Within HSE06, the point defect $\mathrm{Ge_{Sn}}$ (site 2 of 3) in Sn$_2$Si$_3$ [I-4m2] (on 1 of 12 sublattice sites) is found to have a calculated widest DOS gap near the Fermi level E$_F$ of 0.609 eV and a calculated energy separation between the highest filled and lowest empty states of 0.609 eV. Within r2SCAN, Al substituting for Ga (site 1 of 2) in YSc2Ga3N6 [C2/m] (1 in 9) is found to have a calculated widest DOS gap near the Fermi level E$_F$ of 1.801 eV and a calculated energy separation between the highest filled and lowest empty states of 1.801 eV. The point defect $\mathrm{Va_{O}}$[0] (next to 1 V and 1 W) in VNbW$_2$O$_{10}$ [P4mm] (calculated in a cell of 28 atoms) was studied in HISS (remark: doubtful), where its calculated widest DOS gap near the Fermi level E$_F$ equals 1.371 eV. The point defect $\mathrm{Sb_{As}}$ (site 3 of 4) in In$_3$GaP$_2$As$_2$ [R3m] (on 1 of 12 sublattice sites) was studied in r²SCANh, where its calculated widest DOS gap near the Fermi level E$_F$ equals 0.563 eV and its calculated energy separation between the highest filled and lowest empty states equals 0.563 eV.